DFT results

compound	symmetry	case	functional	remark	result	expt.
PbSnS2	P4mm	-	rev-vdW-DF2	doubtful	volume 25 Å^3/atom	-
K2TaNbO6	Pm	-3% (001) biaxial strain	DFT (PBEsol)	-	strain energy per atom 26.21 meV/atom; half-trace of the in-plane stress tensor (compression negative) -10.89 GPa	-
ZnS	P6_3mc	+1% (0001) biaxial strain	Stillinger-Weber (force field)	-	strain energy per atom 1.097 meV/atom; half-trace of the in-plane stress tensor (compression negative) 0.897 GPa	-
MnTiAsBi	P3m1	-	DFT-LDA	-	N(E) within ~0.2 eV of EF 0.732 states/eV per atom; mean magnitude of the group velocity on the Fermi surface 3.352 10⁵ m/s; near-EF spin polarization 0.84 %; max. atomic spin moment ms 3.721 μB	-
Ba3NBi	Pm-3m	-	DFT (PBE)	-	volume 35 Å^3/atom	-
CsCl-type CsAu	Pm-3m	-	r2SCAN meta-GGA	-	unit-cell edge length a 4.280 Å; ρ 6.989 g/cm³; nearest-neighbor distance averaged over all atoms 3.706 Å	a = 4.263 Å (CsCl type), density 7.065 g/cm³ (CsCl type)
PbZrO2Se	P4/mmm	-	optB88-vdW	-	directionally averaged hole effective mass (harmonic mean) 0.172 m_e	-
InAlO3	R32	-2.25% (11-20) biaxial strain	HSE06@PBE	-	calculated VBM–CBM gap 4.0 eV	-
SnGeSeTe	R3m	-	HSE06 hybrid DFT	-	calculated direct band gap 0.778 eV	-
BaSrMgWO6	F-43m	-	DFT (PBE)	-	unit-cell edge length a 8.103 Å; ρ 6.607 g/cm³; nearest-neighbor distance averaged over all atoms 2.145 Å	-
AlB3P4	P-43m	-	DFT (PBEsol)	-	lowest optical-branch frequency at the BZ center (negative for an imaginary mode) 208.7 cm⁻¹	-
hexagonal GeSb4Te7	-	-	r2SCAN+rVV10	without LO-TO splitting	ω_max(Γ) 175 cm⁻¹	-
Si2GeSn	Pmm2	+3% axial strain along [001] at fixed cross-section	PW91	-	strain energy per atom 7.201 meV/atom; stress along the uniaxial loading direction (positive for tension) 3.115 GPa	-
Mn2PCl	P3m1	no spin	revPBE	doubtful: it includes the strain energy of another functional's geometry	total energy relative to the ferromagnetically initialized calculation 748.9 meV per Mn atom	-
Al2S3	Cc	-	DFT (PBEsol)	-	ρ 2.343 g/cm³; nearest-neighbor distance averaged over all atoms 2.226 Å; unit-cell edge length a 11.17 Å; b lattice parameter 6.409 Å; unit cell dimension c 6.980 Å; lattice parameter β (conventional cell) 121.6 degrees	Al2S3 (wurtzite): density 2550 kg/m³
ScAgBr4	P2/m	uniaxially strained by -0.8% along [001]	vdW-DF-C09	-	volume 27 Å^3/atom	-